DFT results

1. FeH (#216): r2SCAN rms Fermi velocity 4.28 10⁵ m/s, difference in squared plasma frequency (majority spin minus minority spin) 17.3 eV²
2. SrHg3Pb (I4mm): r2SCAN with spin-orbit coupling r2SCAN average energy separation of spin-split bands at the Fermi level 147 meV
3. KBa4Bi3O (I4/mcm): HSE06 computed smallest direct band-gap energy Eg,dir 1.43 eV
4. GdFeO3-type TiYO3: r2SCAN+U harmonic CV per unit volume at 298 K from r2SCAN with a Hubbard U correction 2.81 MJ/(m³·K)
5. RhBiS (#198): r2SCAN+D4 DOS effective mass of electrons mde 3.14 m_e, smallest vertical gap to the next band up among states near the conduction band edge 0.00 eV, lightest principal electron mass 0.94 m_e, electron effective mass in the heaviest direction 0.94 m_e, vertical energy gap from the conduction band edge to the next band up 0.03 eV, m*_DOS,h 2.20 m_e
6. SnSbSF3 (#6): r2SCAN cell volume per atom 22 Å³ per atom
7. Rh5Tc (#123): PBEsol e-ph-limited resistivity at 300 K, minimised over current direction 8.14 μΩ cm, maximum-to-minimum directional resistivity ratio 1.96, ρph(77 K) from Ziman's resistivity formula 1.40 μΩ cm, temperature coefficient of resistivity (TCR) due to electron-phonon scattering at 300 K 0.366 % per K, electron mean free time in the Drude model at 300 K 9.3 fs, ħω_p (PBEsol) 7.35 eV
8. BiSBr (#156): r2SCAN+D4, averaged at 300 K ⟨mh*⟩ 1.32 m_e
9. La6Ge2I3Br4 (#12): r2SCAN+rVV10 computed VBM–CBM gap 0.0 eV
10. Cs2PoF6 (P-3m1): r2SCAN ΔEf -2.7 eV/atom
11. TaAu3Te4 (#215), temperature: 300, bands: hse06, carriers: electrons, doping: 19: strained cells' levels (r2SCAN, without spin-orbit coupling) electron DP constant 2.1 eV
12. BeNaAs (#194): an independent-particle absorption spectrum (r2SCAN+rVV10, shifted to HSE06's gap) birefringence (λ = 589 nm) 0.341, refractive index n (λ = 589 nm) 3.10, computed absorption onset relative to the band gap 0.61 eV